Computed values

DFT (LDA) run on TiHf3S4Se4, yttrium replacing hafnium (site 2 of 3) in a sheet, sublattice concentration 1/9 (remark: doubtful) finished: vacuum work function = 6.29 eV